{"formula": "Ni2PdCo", "sg": "R3m", "case": "under biaxial strain of +1.2% in the (0001) plane", "xc": "HISS", "remark": "doubtful: the cell isn't fully relaxed", "net magnetic moment [μB/atom]": 1.01}